Simulation summary

At the HSE06 on r2SCAN geometries level, an O atom (bonded to 2 In and 2 Ga at 1.96 to 2.17 Å) in InGaZnO₄ in the amorphous state (defect-free, quenched sample 7) (remark: such values missed their lab check; a learned potential made the glass) shows a quadrupole coupling C_Q of ¹⁷O of 1.40 MHz.